Simulation summary

According to HISS, Al2O3/In0.5Ga0.5As(110) with As_Ga near the interface (5.0 Å deep in In0.5Ga0.5As at the lower interface 2, In0.5Ga0.5As(110)/Al2O3, 4 As neighbours) (remark: one site in one model; the same calculation in HSE06 missed its lab check) has a transition level above valence band of In0.5Ga0.5As (+2/+1) of 0.24 eV and a transition level above valence band of In0.5Ga0.5As (+1/0) of 0.58 eV.